Calculated properties

tetragonal TmOI(001) on top of cubic KH(100) by r2SCAN+rVV10 => work of separation 0.169 J/m², shortest distance across 3.92 Å, interface dipole -0.0292 eV
rhombohedral Sr$_{2}$NBr(10-11) on top of monoclinic ZrS$_{3}$(001) by r2SCAN+rVV10 => work of separation 0.425 J/m², shortest distance across 3.03 Å, interface dipole -2.16 eV
Fm-3m PbSe(100) on C2/c Li3TaO4(001) by r2SCAN+rVV10 => work of separation 0.608 J/m², shortest distance across 2.85 Å, interface dipole -0.223 eV
Fm-3m HfN(100) on F-43m BeTe(110) by r2SCAN+rVV10 (remark: this method failed a lab check: work of separation) => work of separation 0.918 J/m²